r²SCAN+rVV10 shifted to the HSE06 gap predicts that CsCuPaTe3 (Cmcm) has a n(0) of 2.55, a high-frequency dielectric constant ε∞ of 6.50, a real part of the complex refractive index at 589 nm of 2.73, a long-wavelength refractive-index anisotropy of 0.267, a Δn(589 nm) of 0.333 and a direct optical absorption onset E_onset at 1 μm⁻¹ of 1.89 eV.

DFT (r2SCAN) predicts that FeMn3 (Cmcm) has an E_f of 0.08 eV/atom.

DFT (r2SCAN) gives Cl2Nd2O8Ti3 (Pbcn) a splitting of the top two valence bands of 0.00 eV.

r²SCAN+U predicts that Mg2CoTa2O8 (C2/c) has a size of the spin moment per cobalt atom with spin-orbit interaction included of 2.62 μ_B and a total ms (with SOC) of 3.00 μB per formula unit.